DFT results

Compound  Space group  Theory  Result
ordered PbTe₀.₂₅Se₀.₇₅  Cmmm  r2SCAN+rVV10 shifted to the HSE06 gap  refractive index at long wavelengths 4.25; electronic permittivity 18.1; refractive index at 589 nm 6.04; birefringence at long wavelengths 0.010; birefringence at 589 nm 0.054; onset of direct absorption at 1 per μm 1.09 eV
Cs2NaAsBr6  Fm-3m  r2SCAN+rVV10 shifted to the HSE06 gap  refractive index at long wavelengths 2.04; electronic permittivity 4.16; refractive index at 589 nm 2.15; Abbe number 11; onset of direct absorption at 1 per μm 3.44 eV; computed onset above band gap 0.25 eV